hexagonal V4AuInC2 [No. 187] was studied in r²SCAN, where its colour CIELAB (L*) equals 80, its colour CIELAB (a*) equals 2, its colour CIELAB (b*) equals 3 and its colour CIELAB (C*) equals 3.
Within r²SCAN, tetragonal CoPd7 [No. 139] is found to have a colour CIELAB (L*) of 87, a colour CIELAB (a*) of 1, a colour CIELAB (b*) of 3 and a colour CIELAB (C*) of 3.
Ti5Rh6Pd [Immm] was studied in r²SCAN, where its colour CIELAB (L*) equals 78, its colour CIELAB (a*) equals 2, its colour CIELAB (b*) equals -3 and its colour CIELAB (C*) equals 4.
Within r²SCAN, monoclinic SrZnSi [No. 12] is found to have a colour CIELAB (L*) of 77, a colour CIELAB (a*) of 1, a colour CIELAB (b*) of -3 and a colour CIELAB (C*) of 3.